| compound | space group | system | functional | remark | result |
|---|---|---|---|---|---|
| ScFe<sub>2</sub>SnO<sub>6</sub> | R3 | In incorporated on the Sn sublattice (InSn), 1-in-4 replacement | HSE03 | - | largest on-site spin moment 4.116 Bohr magnetons |
| SrGaP | Pnma | (100) face, d<sub>slab</sub> = 10.8 Å | DFT-HSE06 | doubtful: it includes the strain energy of another functional's geometry | surface energy 1.0 J/m² |
| ordered Cs<sub>0.4</sub>Li<sub>0.6</sub>Br | C2/m | (010) face, d<sub>slab</sub> = 8.7 Å | HISS+SOC | - | calculated E<sub>g</sub> (direct) 5.741 eV |
| Sr<sub>2</sub>IrGa<sub>2</sub> | C2/m | - | HISS | - | DOS near E<sub>F</sub> (about ±0.2 eV) 0.490 states/eV per atom |
| ordered CdSe<sub>0.5</sub>Te<sub>0.5</sub> | P3m1 | Mg incorporated on the Cd sublattice (MgCd) (next to 1 Se and 3 Te), 1-in-16 replacement | DFT-PBEsol | - | substitution energy -1.0 eV |
| beta-RbCrCl<sub>3</sub> | - | (100) face, d<sub>slab</sub> = 6.0 Å | DFT-PBEsol | not the ground state | surface energy 0.1 J/m² |
| TiTaMoRh | F-43m | - | DFT-r2SCAN | - | atomic volume 16 Å³ per atom |
| TiNb2Mo | Fm-3m | (110) surface, 6.8 Å film | DFT-r2SCAN | - | WF 4.6 eV |
| YAu2 | I4/mmm | (001) surface, 17.9 Å film | DFT-PBEsol | - | WF 4.8 eV |
| AuAl | P4/nmm | - | LDA (VWN) | - | DOS near E<sub>F</sub> (about ±0.2 eV) 0.280 states/eV per atom; mean magnitude of the group velocity on the Fermi surface 8.145 10⁵ m/s |
| SrP4 | P21/c | neutral P interstitial, 30-atom cell, P-rich | PET-OMat-S+D3(BJ) (machine-learned potential) | - | E<sub>f</sub> 0.7 eV |
| V<sub>4</sub>Au<sub>2</sub>CN | P-3m1 | (10-10) face, d<sub>slab</sub> = 10.1 Å | DFT-PBEsol | - | WF 3.8 eV |
| ordered MgPbTe0.5S0.5Se | P-1 | - | DFT-HSE06 | - | calculated band gap E<sub>g</sub> 1.4 eV |
| LiBa<sub>2</sub>RuO<sub>6</sub> | Fm-3m | - | PBEsol+DMFT | - | max. long-lived d moment (PM state) 0.464 Bohr magnetons; largest instantaneous d-shell magnetic moment 1.745 Bohr magnetons |
| Cs<sub>2</sub>NbSeCl<sub>5</sub> | I4mm | (100) face, d<sub>slab</sub> = 10.9 Å | GAM | - | surface energy 0.1 J/m² |
| stannite-type Cu<sub>2</sub>CdSiTe<sub>4</sub> | - | Ge incorporated on the Te sublattice (GeTe), with 12.5% germanium | DFT-r2SCAN | - | length of lattice vector a 6.084 Å; lattice parameter c 11.77 Å; average distance from the dopant site to its 4 nearest neighbors 2.444 Å; volume change per atom -2.744 % |